DFT results

When the reaction W(CH3)6* → W(CH3)5* + CH3* on Si-terminated tetragonal WSi2(112) precovered with 4.8 CH3 per nm² (1.24 nm² cell) is calculated with RPBE//rev-vdW-DF2 (remark: the layer rearranges into a higher form than its reference, and a lower one may exist), the energy of the transition state relative to the gas-phase reactant is 2.15 eV and the energy of the transition state less that on the clean surface, both relative to the gas is 1.73 eV.
When H abstraction from BH$_{3}$* forming BH$_{2}$* and H* on Ir(111) functionalized with 1.9 acac per nm² (1.61 nm² cell, acac: acetylacetonate) is calculated with optB88-vdW//rev-vdW-DF2 (remark: the same calculation in rev-vdW-DF2 missed its lab check on clean surfaces' barriers; any barrier to entering the layer is left out; the saddle is mainly another motion than the bond's breaking; further bonds break past the saddle), the energy of the transition state relative to the gas-phase reactant is -2.37 eV.
When the reaction Co(acac)2* → Co(CH3C(O)CHC(CH2)O)(acac)* + H* on Co/Si-terminated CoSi(100) precovered with 1.9 acac per nm² (1.56 nm² cell, acac: acetylacetonate) is calculated with optB88-vdW//rev-vdW-DF2 (remark: the same calculation in rev-vdW-DF2 missed its lab check on clean surfaces' barriers; any barrier to entering the layer is left out), the energy of the transition state relative to the gas-phase reactant is -0.14 eV.
We ran rev-vdW-DF2 on the reaction CH3CH2I* → C2H5* + I* on Ru(0001) precovered with 1.9 (EtCp) per nm² (1.59 nm² cell) (remark: this method missed its lab check on clean surfaces' barriers; any barrier to entering the layer is left out; further bonds break past the saddle) and found that its energy of the transition state relative to the gas-phase reactant is -1.08 eV.
When the surface reaction SiH$_{4}$* → SiH$_{3}$* + H* on silicon-terminated TaSi$_{2}$(10$\bar{1}$2) precovered with 3.9 N(CH$_{3}$)$_{2}$/nm² (1.53 nm² cell) is calculated with RPBE//rev-vdW-DF2 (remark: the layer rearranges into a higher form than its reference, and a lower one may exist), the energy of the transition state relative to the gas-phase reactant is 0.65 eV and the energy of the transition state less that on the clean surface, both relative to the gas is 0.77 eV.
When the surface reaction SiH$_{3}$CH$_{3}$* → SiH$_{2}$CH$_{3}$* + H* on silicon-terminated NbSi$_{2}$(10$\bar{1}$2) precovered with 7.8 CH$_{3}$/nm² (1.53 nm² cell) is calculated with rev-vdW-DF2 (remark: this method missed its lab check on clean surfaces' barriers; the barrier may be far too high, as the path may not begin at the reactant's lowest pose; the surface itself rearranges; the layer rearranges into a higher form than its reference, and a lower one may exist; may include a further rebuilding of the surface; any barrier to entering the layer is left out), the energy of the transition state relative to the gas-phase reactant is 0.09 eV.
We ran RPBE//rev-vdW-DF2 on the reaction MoCp(CO)2(NO)* → Mo(cyclo[CCHCHCHCH])(CO)2(NO)* + H* on Mo(321) precovered with 10.8 H per nm² (1.67 nm² cell) and found that its energy of the transition state relative to the gas-phase reactant is 0.35 eV and its energy of the transition state less that on the clean surface, both relative to the gas is 2.24 eV.
We ran RPBE//rev-vdW-DF2 on Si$_{2}$Cl$_{6}$* dissociation to 2 SiCl$_{3}$* on the Si termination of CoSi$_{2}$(111), precovered with 16.1 Si per nm² (1.12 nm² cell) (remark: a lower path, on which other bonds change too, may exist; only an estimate, as no saddle converged) and found that its energy of the transition state relative to the gas-phase reactant is 2.24 eV.
We ran rev-vdW-DF2 on CH$_{3}$OH* → CH$_{3}$O* + H* on Rh(111) with 2.5 Me-amd per nm² (1.57 nm² cell, Me-amd: N,N'-dimethylacetamidinate) (remark: this method missed its lab check on clean surfaces' barriers; any barrier to entering the layer is left out) and found that its energy of the transition state relative to the gas-phase reactant is 0.02 eV.
When the reaction NiCp2* → Ni(cyclo[CCHCHCHCH])(Cp)* + H* on Ni/Si-terminated NiSi(111) precovered with 5.2 CH3 per nm² (1.54 nm² cell) is calculated with RPBE//rev-vdW-DF2 (remark: the barrier may be too high, as the path starts above the reactants' lowest state; the layer rearranges into a higher form than its reference, and a lower one may exist), the energy of the transition state relative to the gas-phase reactant is 2.74 eV and the energy of the transition state less that on the clean surface, both relative to the gas is 2.28 eV.
When the reaction Ni(CH2CHCH2)(Cp)* → Ni(CH2CHCH2)* + (Cp)* on Si-terminated NiSi2(111) precovered with 5.2 CH2CHCH2 per nm² (1.15 nm² cell) is calculated with RPBE//rev-vdW-DF2 (remark: counts from the reactant's rearranged layer; the top may be too high, as its layer is in a higher form than the reactant's; the search may have missed a lower arrangement of the layer; a lower path may have been missed; only an estimate, as no saddle converged), the energy of the transition state relative to the gas-phase reactant is 5.54 eV.
When the dissociation of adsorbed AlH(CH$_{3}$)$_{2}$ into adsorbed AlH(CH$_{3}$) and CH$_{3}$ on mixed Al/Ir-terminated IrAl(110) precovered with 3.9 aluminum atoms per nm² (1.02 nm² cell) is calculated with r2SCAN+rVV10//rev-vdW-DF2 (remark: the same calculation in rev-vdW-DF2 missed its lab check on clean surfaces' barriers; the saddle is mainly another motion than the bond's breaking), the energy of the transition state relative to the gas-phase reactant is -1.48 eV.